PF3⁻ + Ir DEA channel of gaseous Ir(PF3); r²SCAN-D4//ωB97X-D3(BJ) (remark: not checked against measurements; includes a large, rough spin-orbit shift); thermochemical threshold at 0 K 3.00 eV
reaction Hacac* → acac* + H* on Al-terminated θ-CuAl2(001), Hacac: acetylacetone (enol), acac: acetylacetonate; harmonic transition-state theory on r²SCAN+rVV10//rev-vdW-DF2 (remark: the same calculation in rev-vdW-DF2 missed its lab check on barriers; the surface itself rearranges); 300 °C reverse rate constant per site at unit coverages, log10(k/s⁻¹) 3.5
orthorhombic NiSi (No. 62), aluminum atom occupying a silicon lattice site; r²SCAN (remark: not checked against measurements); ΔE_f relative to the most stable Al site (Ni-rich limit set by E_f = 0 for a native defect) 0.00 eV; ΔE_f relative to the most stable Al site (Si-rich limit set by E_f = 0 for a native defect) 0.49 eV; defect formation energy relative to the lowest-energy Al site, with chemical potentials halfway between their extremes 0.00 eV
tetragonal Ti2CN (No. 141), interstitial ruthenium atom, chemically ordered alloy; PBEsol on r²SCAN geometries (remark: not checked against measurements); dissolution energy of Ru, referenced to bulk Ru 8.90 eV
reaction Si(CH3)3(N(C(CH3)(NCH3))(CH3))* → Me-amd* + Si(CH3)3* on Ir(111), Me-amd: N,N'-dimethylacetamidinate; harmonic transition-state theory on rev-vdW-DF2 (remark: this method missed its lab check on barriers); base-10 logarithm of the forward reaction rate constant in s⁻¹ at 200 °C 4.6; base-10 logarithm of the forward reaction rate constant in s⁻¹ at 300 °C 6.1; base-10 logarithm of the forward reaction rate constant in s⁻¹ at 400 °C 7.2; 300 °C reverse rate constant per site at unit coverages, log10(k/s⁻¹) -5.3; log10 of the reactive sticking coefficient at 300 °C -0.1
Ca-doped antipolar orthorhombic Pbca HfO2 with 3.12% Ca on the cation sites and 1.56% charge-compensating O vacancies on the O sites, lattice-matched to the polar phase's (111) plane under -1% biaxial strain, own minimum-energy orientation, cation disorder from a single Hf31CaO63 SQS; LDA (remark: not checked against measurements); total energy relative to the ferroelectric orthorhombic (Pca2_1) film -19.5 meV per formula unit
the gas-phase reaction Al(MeCp)(CH3)2 → Al(MeCp)(CH3) + CH3; CCSD(T)//PBE0-D3(BJ) (remark: not checked against measurements); ΔH_rxn at 298 K 321.4 kJ mol⁻¹
nitrogen substituting for oxygen in amorphous indium gallium zinc oxide (In:Ga:Zn = 1:2:1), O site originally coordinated by two Zn (1.87, 1.91 Å) and one In (1.99 Å), Fermi level at the CBM, referenced to ½N2 and ½O2; HSE (remark: a learned potential made the glass; not checked against measurements, and a related check on crystals missed; one site in one model; includes a lasting rearrangement of the glass); formation energy in charge state +1 5.28 eV
the reaction Ru(CH2CHCH2)2(cod)* + O* → Ru(CH2CHCH2)(CH2CHCH)(cod)* + OH* on Ru(0001), cod: 1,5-cyclooctadiene; r²SCAN+rVV10//rev-vdW-DF2 (remark: this method puts whole depositions too far uphill); reaction energy with each species adsorbed separately -2.11 eV
Ni(Me-amd)2 adsorbed on Ni(111), Me-amd: N,N'-dimethylacetamidinate; detailed balance with unit sticking on optB88-vdW//rev-vdW-DF2 (remark: the same calculation in rev-vdW-DF2 missed its lab check on binding energies); log₁₀ of the desorption rate coefficient in s⁻¹ at 200 °C -11.2; log₁₀ of the desorption rate coefficient in s⁻¹ at 300 °C -5.0; log₁₀ of the desorption rate coefficient in s⁻¹ at 400 °C -0.7
atomic Zn adsorbed on W(110); r²SCAN+rVV10//rev-vdW-DF2 (remark: the same calculation in rev-vdW-DF2 missed its lab check); adsorption energy (negative values indicate binding) -1.99 eV; formation energy relative to the Zn bulk phase -0.32 eV
gaseous Ni(CO)3(PF3), name: tricarbonyl(trifluorophosphine)nickel; B2GP-PLYP-D3(BJ)//ωB97X-D3(BJ) (remark: not checked against measurements; the double hybrid and the other functionals disagree); ionisation energy (vertical) 10.70 eV; first adiabatic ionization energy 10.22 eV
bixbyite In2O3, carbon atom occupying an oxygen lattice site adjacent to a molybdenum atom occupying an indium lattice site, charge +3, C1 symmetry, local vibrational mode: the 2nd highest of 2; r²SCAN (remark: its lab check passed, but had no case like this); harmonic vibrational frequency 687 cm^-1; harmonic LVM frequency (defect carbon as ¹³C instead of ¹²C) 672 cm^-1
amorphous multicomponent oxide with In, Ga and Zn cations in a mole ratio of 1:3:2, In atom (bonded to 6 O; 2.79 Å from the defect) at interstitial H (charge +1; as a hydroxyl; nearest metals Zn at 2.4 Å, In at 2.5 Å, In at 2.8 Å, Ga at 2.9 Å and Zn at 2.9 Å); r²SCAN (remark: such values missed their lab check, which had only other elements; a learned potential made the glass); ¹¹⁵In quadrupolar coupling constant C_Q -87 MHz; asymmetry η_Q of the quadrupole coupling tensor 0.81
Si(100)-(2×1) passivated with one Cl per dimer atom (two per dimer), etch step (*Si)SiCl3 + HCl(g) → *SiH + SiCl4(g) (HCl breaking the last Si-Si back bond; once the site has reacted with 2 Cl2; Ge in place of one of the site's Si neighbours), 1.18 nm² supercell; RPBE//r²SCAN+rVV10 (remark: r2SCAN+rVV10 missed its lab check on barriers; a barrierless path may exist; a higher saddle may lie on the way; a lower path may exist; includes the strain of a crowded layer; other bonds change too; the saddle covers only a later part of the step; the saddle covers only part of the step); reverse barrier from the adsorbed products 3.66 eV
VN (P-6m2), interstitial H, under 1 bar of H2, if no compound forms; RPBE on rescaled r²SCAN geometries (remark: not checked against measurements); base-10 logarithm of the solid solubility of hydrogen at 100 °C in atoms per matrix atom -19.8; base-10 logarithm of the solid solubility of hydrogen at 400 °C in atoms per matrix atom -12.7; base-10 logarithm of the solid solubility of hydrogen at 800 °C in atoms per matrix atom -9.5
saddle-point configuration for an inward F hop at the Mo(110) surface, the most weakly bound atom of an adsorbed layer of 5.3 F atoms/nm² (3 per cell), with the others left on the surface, between its most stable site on the surface and that 2.15 to 4.3 Å deep; rev-vdW-DF2 (remark: the saddle leads to a state with another adatom moved); maximum displacement of a substrate atom due to all F atoms in the supercell 0.53 Å; substrate distortion energy E_dist per cell from all fluorine atoms combined 3.19 eV
InGaZnO4 in a low-density amorphous state at 5.53 g/cm³, Ga atom (bonded to 4 O; 3.98 Å from the defect) at an O vacancy holding two H (charge +2; as one H on metal and a hydroxyl; the missing O was bonded to 1 In and 2 Ga; nearest metals Ga at 1.7 Å, In at 2.2 Å, Ga at 2.5 Å, Zn at 3.0 Å and Ga at 3.5 Å); HSE06 on r²SCAN geometries (remark: such values missed their lab check; a learned potential made the glass); ⁷¹Ga NMR quadrupolar coupling parameter C_Q -25.0 MHz
gas-phase dissociative ionization e⁻ + Hhfac → hfac + H⁺ + 2 e⁻, parent molecule: hexafluoroacetylacetone (enol), hfac: the neutral radical of the hexafluoroacetylacetonato ligand; r²SCAN-D4//ωB97X-D3(BJ); thermochemical threshold at 0 K 17.71 eV
amorphous HfO2 film surface with an areal OH density of 6.7/nm², full inhibitor layer of diethyl sulfide (bound by Et2S → Et2S*), supercell area 1.19 nm², surface density 2.5 molecules per nm²; transition-state theory on HSE06-D3(BJ)//r²SCAN+rVV10 (remark: r2SCAN+rVV10 missed its lab check on layers' densities and losses; one patch of a glass that a learned potential made; this layer may not form); lg(k_des/s⁻¹), molecular desorption, T = 150 °C 8.0; lg(k_des/s⁻¹), molecular desorption, T = 250 °C 9.7; lg(k_des/s⁻¹), molecular desorption, T = 350 °C 10.9; lg(k_des/s⁻¹), molecular desorption, T = 450 °C 11.7
the Σ17 (410)[001] symmetric tilt grain boundary in bcc Ta; r²SCAN (remark: not checked against measurements); W_sep (to plain, relaxed crystal faces) 4.05 J/m^2; work of separation of the perfect crystal along the grain boundary planes 5.53 J/m^2
MoCl5 adsorbed on hydroxylated monoclinic ZrO2(-111), with 4.5 bridging OH per nm², coverage 0.75 per nm², intact; rev-vdW-DF2//r²SCAN+rVV10 (remark: not checked against measurements; a bond of the surface opens); E_ads (negative for stable adsorption) -2.78 eV
α-cristobalite SiO2(101) with 4.9 single silanols per nm², etch step (*O)3Si(NH2) + HCl(g) → (*O)3SiCl + NH3(g) (HCl replacing NH2), 1.63 nm² cell; RPBE//r²SCAN+rVV10 (remark: r2SCAN+rVV10 missed its lab check on barriers; a higher saddle may lie on the way; the saddle covers only a later part of the step; the saddle covers only part of the step); reverse barrier from the adsorbed products 0.58 eV
a-In-Zn-O (cation ratio In:Zn = 2:1), In atom (with a share of the trapped electrons; neighbours O at 2.03, 2.18, 2.18 and 2.39 Å; nearest metal In at 2.83 Å; 1.65 Å from the defect) at an O vacancy (charge 0; the missing O was bonded to 3 In; nearest metals In at 1.6 Å, In at 2.0 Å, In at 2.3 Å, In at 3.6 Å and In at 3.6 Å); LAK ΔSCF on r²SCAN geometries (remark: not checked against measurements; a learned potential made the glass; it may ionize in a larger cell); In 3d chemical shift in binding energy, referenced to the average of all In sites in the defect-free film -0.59 eV
F at the coincidence interface of Cu(111) with Ta-terminated WC-type TaN(0001), substituting for Cu 0.3 Å from the interface plane, one solute atom per 0.66 nm², matched at 4:3 surface cells, rotated by 30°, TaN strained by -0.6% and -0.6%; r²SCAN (remark: not checked against measurements; an idealized interface, with no sites tried inside the TaN; the two sides sheared, so it depends on the coverage); energy change on moving the solute from a substitutional site in bulk Cu to the segregation site -0.57 eV
polar orthorhombic (space group No. 29) Hf0.5Zr0.5O2 with Sc on 6.25% of cation sites, compensating V_O on 1.56% and uncompensated V_O on 3.12% of O sites, stress-free, single Hf15Zr15Sc2O61 special quasirandom structure, collective polarization reversal through the nonpolar tetragonal intermediate; HSE06 on r²SCAN+rVV10 geometries (remark: not checked against measurements); activation barrier for ferroelectric switching 44.0 meV per formula unit
ZnSe, nickel atom occupying a zinc lattice site, total spin moment of 2 μB in the 0 charge state and 1 μB in the -1 charge state; r²SCAN (remark: such values missed their lab check); luminescence band width at 0 K for capture of a hole by the defect with charge -1 0.15 eV
cubic Pt (No. 225), substrate-free layer, 1.76 nm thick, parallel to the (100) plane, 9-atomic-layer film with current flowing along [001] at 300 K; PBEsol + non-self-consistent spin-orbit coupling (remark: not checked against measurements); conductance per unit width in the ballistic limit 30.5 G₀/nm; Sharvin conductance per unit cross section G_Sh/A 1.34 ×10¹⁵ S/m²; (G_bal/A)/(G_bal/A)_bulk 0.762; ratio of electrical conductivity to that of the bulk for a common constant relaxation time 0.561
wurtzite GaN (P63mc), P on N's site next to a vacancy of N, in its lowest form at each charge; HSE (remark: not checked against measurements); algebraically smallest eigenvalue of P_ij, the elastic dipole tensor, in the -1 charge state with E_F at the valence-band edge (positive if the crystal expands) 5.5 eV; median eigenvalue of P_ij for q = -1 and E_F = E_v (positive = lattice expansion) 12.1 eV; P_1 in the -1 charge state for E_F = E_v (elastic dipole principal values ordered P_1 ≥ P_2 ≥ P_3, positive for dilatation of the crystal) 29.7 eV
Gd,Si-codoped t-HfO2 (P42/nmc) with 6.25% Gd and 3.12% Si on the cation sublattice and 1.56% of O sites vacant for charge compensation, zero stress, one Hf29Gd2SiO63 special quasirandom structure (SQS); r²SCAN+rVV10 (remark: the tetragonal cell is distorted, and is tetragonal only on average); Bader charge of Gd (average) 2.22 e; Bader charge of Hf (average) 2.73 e; Bader charge of Si (average) 3.29 e; Bader charge of O (average) -1.38 e
imidazole adsorbed on TiN(111), with a full layer of O in the places of the next N, molecularly adsorbed at 1.08 per nm²; r²SCAN+rVV10 (remark: not checked against measurements; an idealized termination; a bond of the surface opens); E_ads (negative for stable adsorption) -0.93 eV
free pair of neutral silicon and germanium atoms, for the lowest state found, signed by the polarity of the germanium end; scalar-relativistic r²SCAN; μ at 0.5 Å separation 1.57 D; μ at 0.6 Å separation 0.79 D; μ at 0.7 Å separation 0.32 D; μ at 0.8 Å separation 0.12 D; μ at 0.9 Å separation -0.01 D; μ at 1 Å separation -0.07 D